| Formula | Space group | Case | Functional | Result |
|---|---|---|---|---|
| Ta2GaC | R3m | - | DFT-PBEsol | lowest Γ-point phonon frequency excluding acoustic modes (imaginary reported as negative) 110.8 1/cm; e-ph resistivity at 300 K (I ∥ ab) 11.53 uOhm cm; phonon-limited resistivity along the c axis at 300 K 61.51 uOhm cm; EPC constant λ 0.368; mean free path of electrons at 300 K 8.710 nm |
| MnIrCoSi | #216 | at p = 12 GPa | DFT-r2SCAN | lowest Γ-point phonon frequency excluding acoustic modes (imaginary reported as negative) 225.4 1/cm |
| ZrPdGe | #187 | - | PET-OMat-S (machine-learned potential) | lowest Γ-point phonon frequency excluding acoustic modes (imaginary reported as negative) 86.38 1/cm |
| Ta3Ag | #223 | - | DFT-PBEsol | lowest Γ-point phonon frequency excluding acoustic modes (imaginary reported as negative) 75.34 1/cm |
| AuAg3In2 | Pm | - | SevenNet-l3i5 (machine-learned potential) | lowest Γ-point phonon frequency excluding acoustic modes (imaginary reported as negative) 44.53 1/cm |
| InAlN2 | #156 | -1.6% [1-100] uniaxial strain | DFT-PBEsol | lowest Γ-point phonon frequency excluding acoustic modes (imaginary reported as negative) 139.1 1/cm; κ_l,avg (300 K) 92.80 W/mK; lattice thermal conductivity perpendicular to the c axis at 300 K 102.3 W/mK; c-axis κ_lat at 300 K 73.82 W/mK; average lattice thermal conductivity of the isotopically pure crystal at 300 K 93.77 W/mK |
| K3GeSe3 | #12 | - | DFT-PBEsol | lowest Γ-point phonon frequency excluding acoustic modes (imaginary reported as negative) 44.44 1/cm; ⟨ε_∞⟩ 4.585; long-wavelength refractive index n_∞ averaged over polarisation directions 2.141 |
| InSbO3 | R3m | at 6 GPa | DFT-r2SCAN | lowest Γ-point phonon frequency excluding acoustic modes (imaginary reported as negative) 156.2 1/cm; ⟨ε_∞⟩ 4.240; long-wavelength refractive index n_∞ averaged over polarisation directions 2.059; n_e − n_o -0.085 |
| MoPd4 | #87 | ε_biax = +1% in the (001) plane | DFT-HSE06 | lowest Γ-point phonon frequency excluding acoustic modes (imaginary reported as negative) 138.0 1/cm |
| MgPtCu4 | #216 | - | PET-OMAD-S (machine-learned potential) | lowest Γ-point phonon frequency excluding acoustic modes (imaginary reported as negative) 77.95 1/cm |
| Zr4InSnN2 | #187 | - | PET-OMat-S (machine-learned potential) | lowest Γ-point phonon frequency excluding acoustic modes (imaginary reported as negative) 62.21 1/cm |
| MgHg2SSe2 | #156 | - | PET-OMat-S (machine-learned potential) | lowest Γ-point phonon frequency excluding acoustic modes (imaginary reported as negative) -71.65 1/cm |